Calculated properties

[HSE06+BSE] CIN [Pmmn]: Eb (lowest direct exciton) = 1.853 eV, BSE refractive index at 589 nm = 1.945
[DFT-PBEsol] MgTiTe2 [P63/mmc]: formation energy from the elements = -0.66 eV atom⁻¹